## Pd8Ag2Bi in C2/m
r2SCAN results
states at the Fermi level: 0.44 per eV per atom